DFT results

## C2H4* → CH2CH* + H* on the N-terminated ε-TaN(10-11) surface
optB88-vdW//rev-vdW-DF2 results
remark: not checked against measurements
ΔE of reaction with adsorbates at infinite separation: -0.39 eV

## HCO(a) → CH(a) + O(a) on the Ru(0001) facet
RPBE//rev-vdW-DF2 results
remark: not checked against measurements
ΔE of reaction with adsorbates at infinite separation: -1.19 eV

## ZrSiO4 in the amorphous state, reaction Si-O + H2O → Si-OH + H-O of one molecule with one Si-O bond, for cleavage of an individual 1.67 Å Si–O bond chosen for a low-lying transition state, target Si bearing 4 O, departing O shared by 1 Si and 2 Zr at 98° and 105° to that bond
r2SCAN+rVV10 results
remark: this method missed its lab check on reaction energies; a learned potential made the glass; the search is unsure in glasses with a metal
energy of the product minus that of the free molecule plus the empty glass: -0.63 eV

## amorphous Si2N2O surface model with NH2, OH and NH groups at respective areal densities of 1.7, 3.4 and 3.4 nm⁻², reaction O-H* + Hf(NEtMe)4 → O-Hf(NEtMe)3* + HNEtMe (Hf(NEtMe)4 = tetrakis(ethylmethylamido)hafnium), A = 1.18 nm² per cell
rev-vdW-DF2//r2SCAN+rVV10 results
remark: not checked against measurements; its edge-sharing tetrahedra may be unusually reactive; one patch of a glass that a learned potential made; the slab has a lower form
adsorbed-product state energy with respect to the isolated reactants: -2.04 eV
E(separated products) − E(separated reactants): -1.38 eV
reaction energy from the separated reactants to the separated products, with the surface annealed: -1.56 eV
byproduct desorption energy, E_des: 0.66 eV

## SiN:H (amorphous, H content 20 at.%, model Si44N62H26), reaction Si-N + H2 → Si-H + H-N of one molecule with one Si-N bond, for one 1.88 Å Si–N bond chosen for its low-energy transition state, attacked Si coordinated by 4 N, leaving N by 3 Si, Si–N–Si angles 119° and 129° to that bond
r2SCAN+rVV10 results
remark: this method missed its lab check on reaction energies; the glass is a bond-switching model; counted from a lower form of the glass
energy of the product minus that of the free molecule plus the empty glass: -0.64 eV

## In0.25Ga0.75N(0001) with H background coverage around the reaction site, reaction NH2* + H* → NH3(g) (recombinative desorption) at two neighbouring top atoms (Ga-NH2 and Ga-H), 75% H coverage of the top-layer atoms, lateral cell area 1.11 nm²
rev-vdW-DF2//r2SCAN+rVV10 results
remark: not checked against measurements; one random arrangement of the alloy
reaction energy to the separated products: 2.16 eV
energy of reaction to the adsorbed products (desorption not included): 0.65 eV
E_des (product): 1.51 eV

## MoSi2(10-11) surface reaction SiCl3N(CH3)2* → SiCl2N(CH3)2* + Cl* (hexagonal crystal structure, Si-terminated slab)
RPBE//rev-vdW-DF2 results
remark: not checked against measurements
ΔE of reaction with adsorbates at infinite separation: -0.41 eV

## H–I bond scission of HI* to H* + I* over the Si termination of NiSi2(111)
RPBE//rev-vdW-DF2 results
remark: not checked against measurements
ΔE of reaction with adsorbates at infinite separation: -1.32 eV

## a-WO3 surface (4.1 OH nm⁻²) representing the native oxide of tungsten, reaction HfCp(OMe)3 → Hf(C5H5)(OMe)2* + OMe* (HfCp(OMe)3 = (cyclopentadienyl)trimethoxohafnium), A = 1.46 nm² per cell
HSE06-D3(BJ)//r2SCAN+rVV10 results
remark: not checked against measurements; one patch of a glass that a learned potential made; other bonds change too
adsorbed-product state energy with respect to the isolated reactants: -1.45 eV

## amorphous SiO2 with 4.1 OH per 100 Å² of surface, reaction [CHO2]* + Mo(CO)6 → [CHO2]Mo(CO)5* + CO at a full inhibitor layer of HCOOH (bound by HCOOH + OH* → CHO2* + H2O; 4.1 per nm²), A = 1.45 nm² per cell
ωB97M-V//r2SCAN+rVV10 results
remark: not checked against measurements; one patch of a glass that a learned potential made; the slab has a lower form
adsorbed-product state energy with respect to the isolated reactants: 0.17 eV
E(separated products) − E(separated reactants): 0.37 eV

## a-Si3N4 surface bearing 4.3 NH2 groups and 4.3 NH groups per nm², reaction N-H* + MoCl5 → N-MoCl4* + HCl at a full inhibitor layer of trichloro(propyl)silane (bound by Si(nPr)Cl3 + H* → SiC3H7Cl2* + HCl; 2.6 per nm²), A = 1.16 nm² per cell
optB88-vdW//r2SCAN+rVV10 results
remark: not checked against measurements; its edge-sharing tetrahedra may be unusually reactive; one patch of a glass that a learned potential made; the slab has a lower form
adsorbed-product state energy with respect to the isolated reactants: 1.04 eV
E(separated products) − E(separated reactants): 0.63 eV

## InGaZnO4 in the amorphous state, reaction In-O + H2O → In-OH + H-O of one molecule with one In-O bond, 3-bond average, typical sites
r2SCAN on r2SCAN+rVV10 geometries results
remark: the same calculation in r2SCAN+rVV10 missed its lab check on reaction energies; a learned potential made the glass; the search is unsure in glasses with a metal; at some sites the attacked bond doesn't fully break; at some sites the search may have missed a lower form
energy of the product minus that of the free molecule plus the empty glass: 0.99 eV

## the reaction SiH2F* → SiHF* + H* on Rh(211)
r2SCAN+rVV10//rev-vdW-DF2 results
remark: not checked against measurements; a bond is so stretched that an adsorbate may be little more than its pieces; the slab's lower magnetic state isn't used
ΔE of reaction with adsorbates at infinite separation: -0.98 eV

## amorphous Al2O3 with 7.2 OH per nm², reaction HfCp(OMe)3 → Hf(C5H5)(OMe)2* + OMe* (HfCp(OMe)3 = (cyclopentadienyl)trimethoxohafnium), 1.11 nm² cell
ωB97M-V//r2SCAN+rVV10 results
remark: not checked against measurements; one patch of a glass that a learned potential made; the slab has a lower form
adsorbed-product state energy with respect to the isolated reactants: -1.99 eV

## reaction Ti(CH3)CpCl2* → TiCpCl2* + CH3* on Al-terminated Al3Ti(110)
RPBE//rev-vdW-DF2 results
remark: this method puts whole depositions too far uphill
ΔE of reaction with adsorbates at infinite separation: -1.03 eV

## Al–Cp bond cleavage in adsorbed Al(CH3CH(CH2)CH3)(Cp) that leaves both Al(CH3CH(CH2)CH3) and Cp bound to Al/Rh-terminated RhAl(110)
RPBE//rev-vdW-DF2 results
remark: this method puts whole depositions too far uphill
ΔE of reaction with adsorbates at infinite separation: -0.28 eV

## amorphous HfO2 with 6.7 OH per nm², reaction [C4H10O3P]H* + HfCl4 → [C4H10O3P]HfCl3* + HCl at a full inhibitor layer of butylphosphonic acid (bound by BuPO3H2 + OH* → PC4H10O3* + H2O; 3.3 per nm²), 1.19 nm² cell
rev-vdW-DF2//r2SCAN+rVV10 results
remark: not checked against measurements; one patch of a glass that a learned potential made; the separated products may be too high
E(separated products) − E(separated reactants): -0.46 eV

## SiClF_ad → SiCl_ad + F_ad on δ-Ni2Si (100) (Ni-terminated, axes b < a < c)
optB88-vdW//rev-vdW-DF2 results
remark: not checked against measurements
ΔE of reaction with adsorbates at infinite separation: 0.55 eV

## *SiH3Br → *SiH3 + *Br on Mo3Si(110) (Si-terminated)
optB88-vdW//rev-vdW-DF2 results
remark: not checked against measurements
ΔE of reaction with adsorbates at infinite separation: -0.03 eV

## dissociation step *Hf(NH)Cl3 → *HfCl3 + *NH on the (100) facet of HfN terminated by both Hf and N
rev-vdW-DF2 results
remark: this method puts whole depositions too far uphill; the program warned about an electronic state
ΔE of reaction with adsorbates at infinite separation: 2.31 eV

## Ti(0001) with 0.8×10¹⁴ Cl/cm² on its terrace, etch step *TiCl2 + *Cl → TiCl3(g) (the Ti is an adatom, and takes Cl from the terrace), surface area of 1.19 nm² per cell
r2SCAN+rVV10 results
remark: not checked against measurements; other bonds change too; r2SCAN+rVV10's magnetism here may be an artefact; the open-shell product is less sure
reaction energy to the separated products: 5.04 eV
reaction energy of the product desorption step: 4.93 eV
desorption energy of the gas-phase product from its most stable adsorbed configuration found: 4.68 eV

## ligand-elimination step Mo(CH2CHCH2)* + H* → Mo* + CH3CHCH2* on Mo(110)
r2SCAN+rVV10//rev-vdW-DF2 results
remark: this method puts whole depositions too far uphill
ΔE of reaction with adsorbates at infinite separation: 0.64 eV

## dissociation step *CHNH → *CH + *NH on the (111) facet of NiSi terminated by both Ni and Si
r2SCAN+rVV10//rev-vdW-DF2 results
remark: not checked against measurements
ΔE of reaction with adsorbates at infinite separation: -0.51 eV

## the reaction Ir(CF3C(O)CC(CF3)O)(CO)2* → Ir(CO)2* + CF3C(O)CC(CF3)O* on Ir(211)
RPBE//rev-vdW-DF2 results
remark: this method puts whole depositions too far uphill
ΔE of reaction with adsorbates at infinite separation: -1.42 eV